1. homogeneous gas reaction WCl5 + H → WCl4 + HCl (abstraction by H): r²SCAN-D4//ωB97X-D3(BJ) (remark: the same calculation in ωB97M-V missed its lab check on transition metals' reaction enthalpies; strong spin-orbit coupling is left out) ΔHr(T = 298 K) -155.3 kJ/mol
2. gas-phase oxidative addition Ir(EtCp) + SiH2Cl2 → Ir(SiH2Cl)(EtCp)Cl: ωB97M-V//ωB97X-D3(BJ) (remark: this method missed its lab check on transition metals' reaction enthalpies; strong spin-orbit coupling is left out) ΔHr(T = 298 K) -316.7 kJ/mol, ΔG_rxn (100 °C, 1 bar) -243.6 kJ/mol, ΔG_rxn (200 °C, 1 bar) -223.0 kJ/mol, ΔG_rxn (300 °C, 1 bar) -202.3 kJ/mol, ΔG_rxn (400 °C, 1 bar) -181.7 kJ/mol
3. gas-phase reaction CH3CH2CH2CH3 → 2 C2H5: RPBE//PBE0-D3(BJ) ΔHr(T = 298 K) 317.6 kJ/mol
4. exchange reaction RhCl3(g) + Al(CH3)3(g) → Rh(CH3)Cl2(g) + Al(CH3)2Cl(g): PW6B95-D3(BJ)//ωB97X-D3(BJ) (remark: not checked against measurements; a ground state's spin is unsure) ΔHr(T = 298 K) -162.1 kJ/mol
5. the gas-phase insertion Al(CH3)2Cl + SiCl2 → Al(SiCl2CH3)(CH3)Cl: CCSD(T)//ωB97X-D3(BJ) ΔHr(T = 298 K) -148.8 kJ/mol
6. gas-phase reaction MoF6 + H2O → MoF5(OH) + HF: r²SCAN-D4//PBE0-D3(BJ) (remark: not checked against measurements) 298 K reaction enthalpy 17.1 kJ/mol
7. the gas-phase reaction Ni(EtCp)2 + HF → Ni(EtCp)F + EtCpH: ωB97M(2)//PBE0-D3(BJ) (remark: not checked against measurements) 298 K reaction enthalpy 93.3 kJ/mol
8. the gas-phase reaction Ir(iPr-amd)3 + H2O → Ir(OH)(iPr-amd)2 + HiPr-amd, iPr-amd: N,N'-diisopropylacetamidinato: PBE0-D3(BJ) (remark: not checked against measurements) 298 K reaction enthalpy 119.5 kJ/mol, reaction entropy ΔSr (298 K, 1 bar) 86 J/(mol K)
9. the gas-phase reaction NbCp(CO)4 → NbCp(CO)3 + CO: RPBE//PBE0-D3(BJ) (remark: not checked against measurements; a ground state's spin is unsure) ΔHr(T = 298 K) 179.5 kJ/mol
10. the gas-phase reaction CH3NHCH2CH2N(CH3)CH3 → CH3NHCHCH2 + HN(CH3)2: PBE0-D3(BJ) (remark: not checked against measurements) ΔHr(T = 298 K) 49.5 kJ/mol, reaction entropy ΔS at T = 298 K and p = 1 bar 179 J/(mol K)
11. the gas-phase reaction Zn(N(CH3)2)(C2H5) → ZnH(C2H5) + CH3NCH2: rev-vdW-DF2//PBE0-D3(BJ) (remark: not checked against measurements) ΔHr(T = 298 K) 97.3 kJ/mol
12. gas-phase reaction SiCl3OH → SiCl3O + H: RPBE//PBE0-D3(BJ) (remark: not checked against measurements) ΔHr(T = 298 K) 471.4 kJ/mol
13. the gas-phase reaction Al(C2H5)3 → AlH(C2H5)2 + C2H4: r²SCAN+rVV10//PBE0-D3(BJ) (remark: the same calculation in ωB97M-V missed its lab check) ΔHr(T = 298 K) 128.5 kJ/mol
14. exchange reaction TiF4(g) + AlCl3(g) → TiClF3(g) + AlCl2F(g): CCSD(T)//ωB97X-D3(BJ) (remark: not checked against measurements) ΔHr(T = 298 K) -3.0 kJ/mol
15. exchange reaction IrCl(CO)3(g) + BH3(g) → IrH(CO)3(g) + BH2Cl(g): PBE0-D3(BJ)//ωB97X-D3(BJ) (remark: not checked against measurements) ΔHr(T = 298 K) -35.3 kJ/mol
16. gas-phase reaction Hf(CH3)2Cp2 + Si(O)(OSiH3)2 → Hf(OSi(OSiH3)2(cyclo[CHCHCHCHCH]))(CH3)2Cp, second reactant: a molecular model of a silanone, which is an Si=O; surface modeled: silica: r²SCAN-D4//ωB97X-D3(BJ) (remark: not checked against measurements) ΔHr(T = 298 K) -235.9 kJ/mol